Simulation summary

[DFT (r2SCAN)] TaRuRhPd (Pmmm, orthorhombic): colour CIELAB (L*) = 84, colour CIELAB (a*) = -1, colour CIELAB (b*) = 1, colour CIELAB (C*) = 2
[DFT (r2SCAN)] Ca2Au3Ga4 (Cmce, orthorhombic): colour CIELAB (L*) = 87, colour CIELAB (a*) = 0.00, colour CIELAB (b*) = 4, colour CIELAB (C*) = 4
[DFT (r2SCAN)] La2CuAgSi2 (P-6m2, hexagonal): colour CIELAB (L*) = 71, colour CIELAB (a*) = 4, colour CIELAB (b*) = 4, colour CIELAB (C*) = 6
[DFT (r2SCAN)] Pt6Zn5Al (Immm, orthorhombic): colour CIELAB (L*) = 79, colour CIELAB (a*) = 1, colour CIELAB (b*) = 5, colour CIELAB (C*) = 5
[DFT (r2SCAN)] Y2Fe2RhIr2B4 (Fmmm, orthorhombic): colour CIELAB (L*) = 75, colour CIELAB (a*) = 0.00, colour CIELAB (b*) = 5, colour CIELAB (C*) = 5
[DFT (r2SCAN)] La4Ag3Au (Pm): colour CIELAB (L*) = 79, colour CIELAB (a*) = 3, colour CIELAB (b*) = 11, colour CIELAB (C*) = 11
[DFT (r2SCAN)] DyHg2 (P6/mmm, hexagonal): colour CIELAB (L*) = 77, colour CIELAB (a*) = 2, colour CIELAB (b*) = 6, colour CIELAB (C*) = 7
[DFT (r2SCAN)] MoCoRu2 (P4/mmm, tetragonal): colour CIELAB (L*) = 87, colour CIELAB (a*) = 0.00, colour CIELAB (b*) = 1, colour CIELAB (C*) = 1